Formula & Case & Theory & Remark & Energy difference from the wurtzite phase, E − E$_{wurtzite}$ [meV per formula unit] \\
\hline
GaN:Er (41.7 cat%), layered hexagonal structure with the layers fixed flat & unstressed, disorder represented by a single Ga$_{28}$Er$_{20}$N$_{48}$ quasirandom cell & r2SCAN+rVV10 & not checked against measurements & 183.8 \\
zinc blende Al0.75Sc0.25N with Lu on 4.17% of the cation sites & stress-free, one quasi-random Al34Sc12Lu2N48 cell & r2SCAN+rVV10 & not checked against measurements & 112.4 \\
rs-AlN doped with 12.5 cat.% Zn and compensated by V_N on 4.17% of the N sites & unstressed, disorder represented by a single Al$_{42}$Zn$_{6}$N$_{46}$ quasirandom cell & r2SCAN+rVV10 & this method missed its lab check & 329.0 \\
NaCl-type Al$_{0.75}$Sc$_{0.25}$N with Y substituting 8.33% of the cations & unstressed, disorder represented by a single Al$_{32}$Sc$_{12}$Y$_{4}$N$_{48}$ quasirandom cell & r2SCAN+rVV10 & this method missed its lab check & 184.1 \\
B3 (zinc blende) GaN substitutionally doped with 8.33 cation% Mg and 8.33 anion% O & unstressed, disorder represented by a single Ga$_{44}$Mg$_{4}$N$_{44}$O$_{4}$ quasirandom cell & DFT-LDA & not checked against measurements & 5.2 \\
cubic zinc-blende GaN with 4.17% of the cations substituted by Mg and 2.08% by Nb & unstressed, disorder represented by a single Ga$_{45}$Mg$_{2}$NbN$_{48}$ quasirandom cell & r2SCAN+rVV10 & not checked against measurements & 25.6 \\
zinc blende GaN doped with 4.17% Gd on the cation sites & unstressed, disorder represented by a single Ga$_{46}$Gd$_{2}$N$_{48}$ quasirandom cell & GGA-PBEsol & not checked against measurements & 17.3 \\
layered hexagonal (held flat) AlN with Y on 8.33% of the cation sites, with the dopants confined to every second basal plane & stress-free, Al44Y4N48 cell & HSE06 on r2SCAN+rVV10 geometries & not checked against measurements & 247.4 \\
zinc blende AlN doped with 25% B on the cation sites & unstressed, disorder represented by a single Al$_{36}$B$_{12}$N$_{48}$ quasirandom cell & HSE06 on r2SCAN+rVV10 geometries & not checked against measurements & 112.7 \\
NaCl-type GaN with Sc substituting 29.2% of the cations & unstressed, disorder represented by a single Ga$_{34}$Sc$_{14}$N$_{48}$ quasirandom cell & r2SCAN+rVV10 & this method missed its lab check & 409.9 \\
Al$_{0.83}$Sc$_{0.17}$N:Gd (4.17 cat%), layered hexagonal structure with the layers fixed flat & unstressed, disorder represented by a single Al$_{38}$Sc$_{8}$Gd$_{2}$N$_{48}$ quasirandom cell & GGA-PBEsol & not checked against measurements & 130.6 \\
zinc blende Al$_{0.75}$Sc$_{0.25}$N doped with 8.33% La on the cation sites & unstressed, disorder represented by a single Al$_{32}$Sc$_{12}$La$_{4}$N$_{48}$ quasirandom cell & r2SCAN+rVV10 & not checked against measurements & 103.2 \\
zinc blende GaN doped with 8.33% Sb on the cation sites & unstressed, disorder represented by a single Ga$_{44}$Sb$_{4}$N$_{48}$ quasirandom cell & r2SCAN+rVV10 & not checked against measurements & 17.4 \\
NaCl-type AlN with In substituting 8.33% of the cations & unstressed, disorder represented by a single Al$_{44}$In$_{4}$N$_{48}$ quasirandom cell & HSE06 on r2SCAN+rVV10 geometries & the same calculation in r2SCAN+rVV10 missed its lab check & 382.0 \\
cubic zinc-blende Al$_{0.67}$Sc$_{0.33}$N with 2.08% of the cations substituted by Mg and 2.08% by Hf & unstressed, disorder represented by a single Al$_{30}$Sc$_{16}$HfMgN$_{48}$ quasirandom cell & r2SCAN+rVV10 & not checked against measurements & 117.6 \\
zinc blende AlN with Ca on 12.5% of the cation sites and Ge on 12.5% of the cation sites & stress-free, one quasi-random Al36Ca6Ge6N48 cell & DFT-LDA & not checked against measurements & 29.4 \\
cubic zinc-blende GaN with 4.17% of the cations substituted by Ca and 4.17% by Zr & unstressed, disorder represented by a single Ga$_{44}$Ca$_{2}$Zr$_{2}$N$_{48}$ quasirandom cell & r2SCAN+rVV10 & not checked against measurements & 34.7 \\
B3 (zinc blende) Al$_{0.75}$Sc$_{0.25}$N substitutionally doped with 4.17 cation% Zn and 4.17 anion% O & unstressed, disorder represented by a single Al$_{34}$Sc$_{12}$Zn$_{2}$N$_{46}$O$_{2}$ quasirandom cell & DFT-LDA & not checked against measurements & 91.9 \\
indium-doped rocksalt ZnO, dopant site fraction 4.17%, compensating cation-vacancy site fraction 2.08% & unstressed, disorder represented by a single Zn$_{45}$In$_{2}$O$_{48}$ quasirandom cell & DFT-LDA & the same calculation in r2SCAN+rVV10 missed its lab check & 170.8 \\
Al$_{0.75}$Sc$_{0.25}$N:Gd (12.5 cat%), layered hexagonal structure with the layers fixed flat & unstressed, disorder represented by a single Al$_{30}$Sc$_{12}$Gd$_{6}$N$_{48}$ quasirandom cell & r2SCAN meta-GGA & not checked against measurements & 144.5 \\
layered hexagonal polymorph of GaN (kept unbuckled) with scandium on 16.7% of all metal sites and every other basal plane left dopant-free & Ga$_{40}$Sc$_{8}$N$_{48}$ periodic cell, no epitaxial constraint, relaxed lattice & HSE06 on r2SCAN+rVV10 geometries & not checked against measurements & 350.6 \\
cubic zinc-blende AlN with 25% of the cations substituted by Zn and 8.33% by W & unstressed, disorder represented by a single Al$_{32}$Zn$_{12}$W$_{4}$N$_{48}$ quasirandom cell & DFT-LDA & not checked against measurements & -36.3 \\
layered hexagonal (held flat) Al0.83Sc0.17N with Ga on 33.3% of the cation sites & stress-free, one quasi-random Al24Ga16Sc8N48 cell & GGA-PBEsol & not checked against measurements & 216.1 \\
B3 (zinc blende) Al$_{0.75}$Sc$_{0.25}$N substitutionally doped with 2.08 cation% Zn and 2.08 anion% O & unstressed, disorder represented by a single Al$_{35}$Sc$_{12}$ZnN$_{47}$O quasirandom cell & HSE06 on r2SCAN+rVV10 geometries & not checked against measurements & 103.3 \\
layered hexagonal AlN alloyed with Zn and Ti (16.7% and 16.7% of the cation sublattice, respectively), flat layers imposed & unstressed, disorder represented by a single Al$_{32}$Zn$_{8}$Ti$_{8}$N$_{48}$ quasirandom cell & DFT-LDA & not checked against measurements & 113.9 \\
layered hexagonal (held flat) GaN with Mg on 4.17% of the cation sites and Hf on 4.17% of the cation sites & stress-free, one quasi-random Ga44Mg2Hf2N48 cell & HSE06 on r2SCAN+rVV10 geometries & not checked against measurements & 418.0 \\
layered hexagonal (held flat) ZnO with uncompensated vacancies on 6.25% of the O sites & stress-free, Zn48O45 cell & DFT-LDA & not checked against measurements & 137.2 \\
zinc blende Al$_{0.67}$Sc$_{0.33}$N doped with 16.7% Lu on the cation sites & unstressed, disorder represented by a single Al$_{24}$Sc$_{16}$Lu$_{8}$N$_{48}$ quasirandom cell & HSE06 on r2SCAN+rVV10 geometries & not checked against measurements & 156.3 \\
layered hexagonal AlN alloyed with Zn and Zr (12.5% and 12.5% of the cation sublattice, respectively), flat layers imposed & unstressed, disorder represented by a single Al$_{36}$Zn$_{6}$Zr$_{6}$N$_{48}$ quasirandom cell & r2SCAN+rVV10 & not checked against measurements & 169.3 \\
GaN:La (33.3 cat%), layered hexagonal structure with the layers fixed flat & unstressed, disorder represented by a single Ga$_{32}$La$_{16}$N$_{48}$ quasirandom cell & DFT-LDA & not checked against measurements & 293.7 \\
AlN:Ga (50 cat%), layered hexagonal structure with the layers fixed flat & unstressed, disorder represented by a single Al$_{24}$Ga$_{24}$N$_{48}$ quasirandom cell & GGA-PBEsol & not checked against measurements & 364.3 \\
cubic zinc-blende AlN with 33.3% of the cations substituted by Zn and 16.7% by V & unstressed, disorder represented by a single Al$_{24}$Zn$_{16}$V$_{8}$N$_{48}$ quasirandom cell & DFT-LDA & not checked against measurements & 6.3 \\